First-principles data

When a single Au adatom on monolayer h-BN under 3% of biaxial tension is calculated with r2SCAN+rVV10, the distance to the nearest N atom (at its lowest site) is 2.36 Å, the height above the clean surface's outermost atom (at its lowest site) is 2.37 Å, the Bader charge (at its lowest site) is -0.12 e and the magnitude of its Hirshfeld spin moment (at its lowest site) is 0.80 μB.